First-principles data

RbKZnS (space group F-43m) / HSE (remark: doubtful) / electron effective mass m*: 0.50 m₀
alpha-BeI<sub>2</sub> / LDA+SOC / electron effective mass m*: 0.89 m₀
Mg<sub>2</sub>Cd<sub>2</sub>S<sub>3</sub>Se (space group R3m) / GGA-PBEsol / electron effective mass m*: 0.17 m₀
LiS (space group P6<sub>3</sub>/mmc), under biaxial strain of +4.5% in the (0001) plane, other dimensions fixed / MS-PBEl / electron effective mass m*: 0.66 m₀
C<sub>11</sub>H<sub>7</sub>N (space group P2<sub>1</sub>), ε<sub>biax</sub> = +1.5% in the (001) plane / HSE06+D3(BJ) / electron effective mass m*: 2.97 m₀
chalcopyrite CuAlTe<sub>2</sub>, ε<sub>biax</sub> = -1.5% in the (001) plane / HSE / electron effective mass m*: 0.15 m₀
Ca<sub>2</sub>TiO<sub>4</sub> (space group P4<sub>1</sub>22) / r²SCAN / electron effective mass m*: 1.44 m₀
AuS<sub>2</sub>Br (space group C222<sub>1</sub>) / r2SCAN+D3(BJ) / electron effective mass m*: 0.38 m₀